Simulation summary

WC gives the hafnium titanium nitride Hf3Ti2N5 [R-3m, #166] a DOS within ~0.2 eV of EF of 0.379 states/eV per atom.
DFT (PBE) predicts that the lanthanum platinum oxide La2PtO4 [I4/mmm, #139] (remark: doubtful) has a DOS within ~0.2 eV of EF of 0.252 states/eV per atom.